orthorhombic Sn2S3(001) covered by cubic Pt(111) by r2SCAN+rVV10 (remark: this method failed a lab check: work of separation) -> work of separation 1.35 J/m²
monoclinic PrNbO4(010) covered by trigonal CaCd2As2(0001) by r2SCAN+rVV10 -> work of separation 0.56 J/m², shortest distance across 2.35 Å, interface dipole 0.61 eV
rhombohedral YOF(0001) covered by tetragonal Mo2N(101) by r2SCAN+rVV10 (remark: this method failed a lab check: work of separation) -> work of separation 0.82 J/m²
NiAl(110) bonded to Y2Si2O7(111) by r2SCAN+rVV10 (remark: this method failed its lab check) -> work of separation 1.07 J/m², work of adhesion (at most twice the metal's surface energy) 1.07 J/m², contact angle 118 degrees
6H SiC(0001)A covered by hexagonal GaN(10-10), fit 2 by r2SCAN+rVV10 -> work of separation 3.91 J/m², shortest distance across 1.77 Å, interface dipole 0.32 eV
Fm-3m Al(111) on C2/m MnPS3(001) by r2SCAN+rVV10 (remark: this method failed a lab check: work of separation) -> work of separation 0.28 J/m²
cubic Cu3TaTe4(100) covered by cubic PrHg(100) by r2SCAN+rVV10 (remark: this method failed a lab check: work of separation) -> work of separation 1.67 J/m²
tetragonal BaCu2O2(112) covered by tetragonal AgAuF4(112) by r2SCAN+rVV10 -> work of separation 2.32 J/m², shortest distance across 1.81 Å, interface dipole 1.54 eV
P-3m1 CaZn2P2(0001) on Fm-3m MgO(100) by r2SCAN+rVV10 -> work of separation 0.58 J/m², shortest distance across 2.13 Å, interface dipole 1.12 eV
I4/mcm Fe2B(001) on Pnma Ni2Si(100) by r2SCAN+rVV10 -> work of separation 3.94 J/m², shortest distance across 2.04 Å, contact potential 0.86 eV
Fe(110) bonded to WO3(010) by r2SCAN+rVV10 (remark: this method failed a lab check: a work of adhesion's change between two substrates) -> work of separation 1.47 J/m², work of adhesion (at most twice the metal's surface energy) 1.47 J/m², contact angle 119 degrees
orthorhombic Cu2HgSiS4(110) covered by tetragonal WSi2(001) by r2SCAN+rVV10 (remark: this method failed a lab check: work of separation) -> work of separation 1.22 J/m²
trigonal SnS2(0001) covered by rhombohedral Al2O3(0001) by r2SCAN+rVV10 -> work of separation 0.38 J/m², shortest distance across 2.68 Å, interface dipole 0.54 eV
P21/m NbSe3(001) on P21 HfZrO4(001) [ferroelectric hafnia (100)] by r2SCAN+rVV10 (remark: this method failed a lab check: work of separation) -> work of separation 0.44 J/m²
Fm-3m NdN(100) on Fm-3m SrS(100) by r2SCAN+rVV10 -> work of separation 0.53 J/m², shortest distance across 3.01 Å, interface dipole 0.29 eV
Cu(111) bonded to RuO2(110) by r2SCAN+rVV10 -> work of separation 1.95 J/m², work of adhesion (at most twice the metal's surface energy) 1.95 J/m², contact angle 87 degrees, spacing 1.44 Å